{"compound": "W2N", "space_group": "P6_3/mmc", "method": "r2SCAN meta-GGA", "remark": "without LO-TO splitting", "top zone-centre optical mode [1/cm]": 573}
{"compound": "FrLiHgS2", "space_group": "I-4m2", "system": "+0.75% shear, axes [110] and [001]", "method": "DFT (PBEsol)", "remark": "without LO-TO splitting", "top zone-centre optical mode [1/cm]": 301}